Simulation summary

Compound & Symmetry & Case & Functional & Result \\
\hline
HfTi2MoC2N2 & C2 & Imm2 order & r²SCAN & density of states within about 0.4 eV of the Fermi level 0.345 states/eV per atom \\
W$_{3}$VS$_{7}$Te & P3m1, no. 156 & spin-paired calculation & r2SCAN+D3(BJ) & density of states within about 0.4 eV of the Fermi level 0.238 states/eV per atom \\
Sc$_{4}$Ru$_{3}$Pd & P4/mmm, no. 123 & - & LDA & density of states within about 0.4 eV of the Fermi level 0.638 states/eV per atom \\
Ni$_{12}$In$_{3}$Sn & P4/mmm, no. 123 & - & r2SCAN+rVV10 & density of states within about 0.4 eV of the Fermi level 0.722 states/eV per atom; spin polarisation near the Fermi level -45.75 %; largest spin moment on one atom 0.345 μB \\